First-principles data

DFT (r2SCAN) predicts that Rh2Au3Zn4 (P-3m1) has a lattice constant a of 4.296 Å, a lattice constant c of 8.305 Å, a density of 13.24 g/cm³, a mean distance to the nearest neighbour of 2.605 Å and a shortest distance between two atoms of 2.592 Å.

DFT (PBEsol) gives F substituting for O (site 2 of 2) in Mn3B2O6 (Pnnm) (1 in 24) (remark: not the ground state) a net spin moment of the cell of 59.07 μB and a largest spin moment on one atom of 4.292 μB.